According to r²SCAN, Si vacancy in NiSi (space group Pnma) (remark: this method missed its lab check on diffusion in compounds) has a migration energy along a of 1.53 eV, an Ea for diffusion ∥ a, including the formation energy, stoichiometric material at 300 °C of 2.92 eV, a migration energy Em (∥ b) of 0.98 eV, a b-axis diffusion activation energy, E_f + Em, stoichiometric crystal at 300 °C of 2.37 eV, an activation energy for migration along [001] of 1.53 eV and a Q∥c (formation plus migration), stoichiometric crystal at 300 °C of 2.92 eV.
At the GGA-PBEsol level, the Al adatom on Al-terminated fluorite AuAl2(111) (ideal cut, lowest-energy termination) (remark: the same calculation in r2SCAN missed its lab check on pure metals' adatoms; this ideal face wouldn't be stable in equilibrium) shows a migration energy barrier of 0.81 eV.
According to GGA-PBEsol, W migration by the vacancy mechanism in rock-salt TiN (space group Fm-3m) (path: the lowest for long-range travel, on Ti's site, paired with a vacancy of Ti) (remark: not checked against measurements) has a migration energy barrier of 4.69 eV.
At the RPBE level, diffusion of the Si vacancy along the Σ5 (310)[001] symmetric tilt grain boundary in fluorite NiSi2 (remark: not checked against measurements) shows a diffusion barrier along [001] of 0.98 eV, a diffusion barrier along [13̄0] of 0.76 eV, a minimum migration barrier over directions, relative to the bulk value of -0.44 eV and a migration barrier in the easiest direction minus the bulk's, plus the segregation energy of -0.27 eV.